Computed values

Formula	Symmetry	Theory	Result
Sc3O4At	P4/mmm, #123	r2SCAN	absorption edge at α = 10 μm⁻¹ 3.068 eV; optical reflectivity at a wavelength of 589 nm 19.11 %; refractive index n (λ = 589 nm) 2.553; k (589 nm) 0.000; refractive index n (λ = 193 nm) 2.312; k (193 nm) 1.306
Li-Mg-Pd-Sn compound LiMgPdSn	F-43m, #216	PBEsol	N(E) within ~0.4 eV of E_F 0.296 states/eV per atom